crystal	symmetry	functional	result
monoclinic C<sub>4</sub>H<sub>6</sub>N<sub>8</sub>O<sub>8</sub>	No. 4	r²SCAN+rVV10 shifted to the HSE06 gap	n<sub>∞</sub> 1.72; ion-clamped dielectric constant 2.97; n(589 nm) 1.75; long-wavelength birefringence 0.137; refractive-index anisotropy at 589 nm 0.147; V<sub>d</sub> 34
monoclinic BiInSeS<sub>2</sub>	No. 11	r²SCAN+rVV10 shifted to the HSE06 gap	n<sub>∞</sub> 3.14; ion-clamped dielectric constant 9.83; n(589 nm) 3.75; long-wavelength birefringence 0.296; refractive-index anisotropy at 589 nm 0.536; absorption threshold for vertical transitions at α = 1 μm⁻¹ 2.15 eV
C7H3N2NaO6	P3121	r²SCAN+rVV10 shifted to the HSE06 gap	n<sub>∞</sub> 1.78; ion-clamped dielectric constant 3.15; n(589 nm) 1.83; long-wavelength birefringence 0.061; refractive-index anisotropy at 589 nm 0.074; V<sub>d</sub> 19
orthorhombic Pb<sub>4</sub>IF<sub>7</sub>	No. 63	r²SCAN shifted to the HSE06 gap	n<sub>∞</sub> 2.01; ion-clamped dielectric constant 4.04; n(589 nm) 2.07; long-wavelength birefringence 0.046; refractive-index anisotropy at 589 nm 0.060; V<sub>d</sub> 21